Task: estimate the RPBE result for an individual H atom on the (111) surface of Ni.
Answer: shortest distance to an Ni atom at the most stable adsorption site 1.72 Å, zad − z_top(clean) at the lowest-energy site 0.94 Å, Bader charge q in the most favorable site -0.28 e, unsigned Hirshfeld spin moment of the adatom in its ground-state adsorption site 0.00 Bohr magnetons and hcp versus fcc hollow energy difference, hcp minus fcc 0.018 eV